First-principles data

Calculations on Cs3AuCl [P2_1/m] with r2SCAN+rVV10 yield a formation energy relative to the convex hull of 75 meV/atom, a cohesive energy (E_coh) of 2.49 eV atom⁻¹, a DOS at EF of 0.12 per eV per atom, an unenhanced Sommerfeld coefficient γ of 1.40 mJ/(mol K²) and a crystallographic density Dx of 3.87 g/cm³. With DFT (r2SCAN), we obtain for BaLa2CoS5 [I4/mcm] a formation energy relative to the convex hull of 0.0 meV/atom. Calculations on In7Ga4 [P-6m2] with DFT (r2SCAN) yield a formation energy relative to the convex hull of 76 meV/atom. Calculations on Ba4AgSbI2 [P2/m] with r2SCAN+rVV10 yield a formation energy relative to the convex hull of 64 meV/atom, a cohesive energy (E_coh) of 3.47 eV atom⁻¹, a DOS at EF of 0.54 per eV per atom, an unenhanced Sommerfeld coefficient γ of 10.16 mJ/(mol K²), a crystallographic density Dx of 4.94 g/cm³ and a formation enthalpy with spin-orbit coupling of -1.240 eV atom⁻¹.